Simulation summary

vacancy-compensated La-doped Pca2₁ ZrO₂, La on 6.25% of cation sites and vacancies on 1.56% of O sites, (001)-oriented film at 0% epitaxial strain, biaxial, one Zr₃₀La₂O₆₃ special quasirandom structure, uniform switching through the t-phase
functional: DFT-r2SCAN
remark: not checked against measurements
polarisation switching barrier: 42.7 meV per formula unit
energy of the switched state referenced to the as-built state, dopants staying on the same sites: 37.7 meV per formula unit
half of the polarisation reversal 2P_s along the c-axis: 43.2 μC cm⁻²

B-La co-doped wurtzite AlN with 12.5% B and 12.5% La on the cation sites, stress-free, single Al₃₆B₆La₆N₄₈ special quasirandom structure, lowest-barrier path found without constraints for polarization reversal in 48 formula units
functional: DFT-r2SCAN
remark: not checked against measurements
polarisation switching barrier: 28.1 meV per formula unit

Ga-Lu co-doped wurtzite AlN with 12.5% Ga and 12.5% Lu on the cation sites, stress-free, single Al₃₆Ga₆Lu₆N₄₈ special quasirandom structure, lowest-barrier path found without constraints for polarization reversal in 48 formula units
functional: DFT (LDA)
remark: not checked against measurements
polarisation switching barrier: 82.3 meV per formula unit

wurtzite AlN with Zn on 16.7% of the cation sites and Hf on 16.7% of the cation sites, (0001) film at -2% biaxial strain, one quasi-random Al32Zn8Hf8N48 cell, uniform polarization reversal through the layered hexagonal structure
functional: HSE06 on r²SCAN+rVV10 geometries
remark: not checked against measurements
polarisation switching barrier: 457.9 meV per formula unit

Ca-Ti co-doped wurtzite AlN with 8.33% Ca and 8.33% Ti on the cation sites, (0001)-oriented film at +2% biaxial strain, single Al₄₀Ca₄Ti₄N₄₈ special quasirandom structure, lowest unconstrained polarization-switching path found for 48 formula units
functional: DFT-r2SCAN
remark: not checked against measurements
polarisation switching barrier: 62.9 meV per formula unit

wurtzite AlN with Mg on 16.7% of the cation sites and Zr on 16.7% of the cation sites, (0001) film at +1% biaxial strain, one quasi-random Al32Mg8Zr8N48 cell, uniform polarization reversal through the layered hexagonal structure
functional: DFT-r2SCAN
remark: not checked against measurements
polarisation switching barrier: 203.4 meV per formula unit
energy of the switched state referenced to the as-built state, dopants staying on the same sites: -5.7 meV per formula unit
half of the polarisation reversal 2P_s along the c-axis: 109.0 μC cm⁻²

Li-Hf co-doped wurtzite AlN with 8.33% Li and 16.7% Hf on the cation sites, stress-free, single Al₃₆Hf₈Li₄N₄₈ special quasirandom structure, lowest-barrier path found without constraints for polarization reversal in 48 formula units
functional: HSE06 on r²SCAN+rVV10 geometries
remark: not checked against measurements
polarisation switching barrier: 63.1 meV per formula unit

vacancy-compensated Er-doped Pca2₁ Hf₀.₅Zr₀.₅O₂, Er on 6.25% of cation sites and vacancies on 1.56% of O sites, (111)-oriented film at +2% biaxial strain, single Hf₁₅Zr₁₅Er₂O₆₃ special quasirandom structure, lowest unconstrained polarization-switching path found for 32 formula units
functional: DFT-r2SCAN
remark: not checked against measurements
polarisation switching barrier: 19.2 meV per formula unit

cation-deficient wurtzite ZnO with 2.08% of cation sites vacant to compensate La on 4.17% of cation sites, stress-free, single Zn₄₅La₂O₄₈ special quasirandom structure, collective polarization reversal through the hexagonal-BN-like intermediate
functional: DFT-PBEsol
remark: not checked against measurements
polarisation switching barrier: 126.3 meV per formula unit
energy of the switched state referenced to the as-built state, dopants staying on the same sites: 0.0 meV per formula unit
half of the polarisation reversal 2P_s along the c-axis: 85.3 μC cm⁻²

vacancy-compensated Sr-doped Pca2₁ HfO₂, Sr on 6.25% of cation sites and vacancies on 3.12% of O sites, (001) film with εxx = εyy = -2% in the film plane, one Hf₃₀Sr₂O₆₂ SQS supercell, homogeneous reversal via space group Pbcm, O atoms traversing the cation planes
functional: HSE06 on r²SCAN+rVV10 geometries
remark: not checked against measurements
polarisation switching barrier: 141.8 meV per formula unit

wurtzite GaN with Ca on 8.33% of the cation sites and Zr on 8.33% of the cation sites, (0001) film at 0% biaxial strain, one quasi-random Ga40Ca4Zr4N48 cell, lowest unconstrained path found for polarization reversal in 48 formula units
functional: DFT-PBEsol
remark: not checked against measurements
polarisation switching barrier: 86.8 meV per formula unit

vacancy-compensated Sc-doped Pca2₁ HfO₂, Sc on 6.25% of cation sites and vacancies on 1.56% of O sites, (001)-oriented film at -1% epitaxial strain, biaxial, one Hf₃₀Sc₂O₆₃ special quasirandom structure, uniform switching through the t-phase
functional: DFT-PBEsol
remark: not checked against measurements
polarisation switching barrier: 63.3 meV per formula unit
energy of the switched state referenced to the as-built state, dopants staying on the same sites: 5.6 meV per formula unit
half of the polarisation reversal 2P_s along the c-axis: 53.5 μC cm⁻²

N-doped Pca2₁ Hf₀.₅Zr₀.₅O₂ with N substituting on 3.12% of the anion sublattice and compensating O vacancies on 1.56% of O sites, (111) film with εxx = εyy = 0% in the film plane, one Hf₁₆Zr₁₆O₆₁N₂ SQS supercell, homogeneous reversal via space group Pbcm, O atoms traversing the cation planes
functional: r²SCAN+rVV10
remark: not checked against measurements
polarisation switching barrier: 167.1 meV per formula unit
energy of the switched state referenced to the as-built state, dopants staying on the same sites: 18.1 meV per formula unit
half of the polarisation reversal 2P_s along the c-axis: 67.2 μC cm⁻²
spontaneous polarisation normal to the film surface, Ps,⊥: 39.2 μC cm⁻²

Y-doped wurtzite AlN with Y on 16.7% of cation sites, confined to alternate (0001) planes, zero stress, Al₄₀Y₈N₄₈ supercell, homogeneous polarization switching via the layered hexagonal phase
functional: HSE06 on r²SCAN+rVV10 geometries
remark: not checked against measurements
polarisation switching barrier: 253.1 meV per formula unit

Mg-Zr co-doped wurtzite AlN with 8.33% Mg and 8.33% Zr on the cation sites, (0001) layer under equibiaxial strain of +2%, one Al₄₀Mg₄Zr₄N₄₈ special quasi-random cell, domain-wall-free polarity inversion through the h-BN-like layered structure
functional: r²SCAN+rVV10
remark: not checked against measurements
polarisation switching barrier: 194.4 meV per formula unit
energy of the switched state referenced to the as-built state, dopants staying on the same sites: 0.6 meV per formula unit
half of the polarisation reversal 2P_s along the c-axis: 112.7 μC cm⁻²

wurtzite Al0.67Sc0.33N with Mg on 4.17% of the cation sites and Hf on 4.17% of the cation sites, stress-free, one quasi-random Al28Sc16Hf2Mg2N48 cell, lowest unconstrained path found for polarization reversal in 48 formula units
functional: HSE06 on r²SCAN+rVV10 geometries
remark: not checked against measurements; its saddle is one of uniform reversal
polarisation switching barrier: 44.0 meV per formula unit

cation-deficient wurtzite Al₀.₇₅Sc₀.₂₅N with 2.08% of cation sites vacant to compensate Si on 6.25% of cation sites, (0001)-oriented film at +3% biaxial strain, single Al₃₂Sc₁₂Si₃N₄₈ special quasirandom structure, lowest unconstrained polarization-switching path found for 48 formula units
functional: DFT-r2SCAN
remark: not checked against measurements
polarisation switching barrier: 49.1 meV per formula unit

polar orthorhombic (Pca21) HfO2 with Al on 6.25% of the cation sites and W on 3.12% of the cation sites, stress-free, one quasi-random Hf29Al2WO64 cell, uniform polarization reversal with the polar and spacer layers swapping roles
functional: DFT-r2SCAN
remark: not checked against measurements
polarisation switching barrier: 20.9 meV per formula unit
energy of the switched state referenced to the as-built state, dopants staying on the same sites: 6.6 meV per formula unit
half of the polarisation reversal 2P_s along the c-axis: 42.2 μC cm⁻²

vacancy-compensated Eu-doped Pca2₁ HfO₂, Eu on 6.25% of cation sites and vacancies on 1.56% of O sites, zero stress, single Hf₃₀Eu₂O₆₃ SQS, homogeneous polarization switching via Pbcm, O ions crossing the cation planes
functional: r²SCAN+rVV10
remark: not checked against measurements
polarisation switching barrier: 158.5 meV per formula unit
energy of the switched state referenced to the as-built state, dopants staying on the same sites: 4.1 meV per formula unit
half of the polarisation reversal 2P_s along the c-axis: 66.8 μC cm⁻²

Zn-W co-doped wurtzite GaN with 12.5% Zn and 4.17% W on the cation sites, stress-free, single Ga₄₀Zn₆W₂N₄₈ special quasirandom structure, collective polarization reversal through the hexagonal-BN-like intermediate
functional: HSE06 on r²SCAN+rVV10 geometries
remark: not checked against measurements
polarisation switching barrier: 370.6 meV per formula unit

wurtzite AlN with Li on 4.17% of the cation sites and Hf on 8.33% of the cation sites, stress-free, one quasi-random Al42Hf4Li2N48 cell, uniform polarization reversal through the layered hexagonal structure
functional: DFT-PBEsol
remark: not checked against measurements
polarisation switching barrier: 129.1 meV per formula unit
energy of the switched state referenced to the as-built state, dopants staying on the same sites: 0.1 meV per formula unit
half of the polarisation reversal 2P_s along the c-axis: 126.9 μC cm⁻²

vacancy-compensated Al-doped Pca2₁ HfO₂, Al on 12.5% of cation sites and vacancies on 3.12% of O sites, (111) thin film, in-plane biaxial strain -2%, one Hf₂₈Al₄O₆₂ quasirandom supercell, homogeneous ferroelectric switching along the polar/spacer layer-exchange path
functional: HSE06 on r²SCAN+rVV10 geometries
remark: not checked against measurements; a more distorted form of the stress-free polar phase is lower; probably an upper bound
polarisation switching barrier: 5.6 meV per formula unit

cation-deficient wurtzite Zn₀.₆₇Mg₀.₃₃O with 2.08% of cation sites vacant to compensate Ce on 2.08% of cation sites, stress-free, single Zn₃₀Mg₁₆CeO₄₈ special quasirandom structure, collective polarization reversal through the hexagonal-BN-like intermediate
functional: DFT-r2SCAN
remark: not checked against measurements; probably an upper bound
polarisation switching barrier: 62.7 meV per formula unit

wurtzite Zn0.67Mg0.33O with Na on 8.33% of the cation sites and compensating vacancies on 4.17% of the O sites, stress-free, one quasi-random Zn28Mg16Na4O46 cell, lowest unconstrained path found for polarization reversal in 48 formula units
functional: r²SCAN+rVV10
remark: not checked against measurements
polarisation switching barrier: 42.3 meV per formula unit